r²SCAN run on GaCdAg6 [P4/mmm] finished: bulk modulus B0 = 97 GPa
r2SCAN+rVV10 run on Ga2InPd7 [I4/mmm] finished: bulk modulus B0 = 159 GPa
r²SCAN run on InHfCu2 [Fm-3m] finished: bulk modulus B0 = 137 GPa
r²SCAN run on WSn3O6 [R-3] finished: bulk modulus B0 = 68 GPa
r²SCAN run on barium dititanate [C2] finished: bulk modulus B0 = 132 GPa
r2SCAN+U run on ZrNiPr2O6 [P21/c] finished: bulk modulus B0 = 165 GPa
r²SCAN run on FeYSbO6 [C2] finished: bulk modulus B0 = 152 GPa
GGA-PBEsol run on CrTiC2 [R-3m] finished: bulk modulus B0 = 311 GPa